Computed values

## the reaction CH3NH2* → CH3NH* + H* on N/Ti-terminated TiN(100)
r2SCAN+rVV10//rev-vdW-DF2 results
remark: the same calculation in rev-vdW-DF2 missed its lab check
ETS − EIS, with the adsorbed reactant as initial state: 1.10 eV
energy of the activated complex relative to the reactant in the gas phase: -0.02 eV

## polar orthorhombic (Pca21) ZrO2 with Mg on 3.12% of the cation sites and compensating vacancies on 1.56% of the O sites, (001) film at +1% biaxial strain, one quasi-random Zr31MgO63 cell, single domain, axis 1 the long one and 3 along the polarization as counted from fluorite
LDA results
remark: not checked against measurements
stiffness matrix element C44: 79 GPa
stiffness matrix element C55: 78 GPa
stiffness matrix element C66: 110 GPa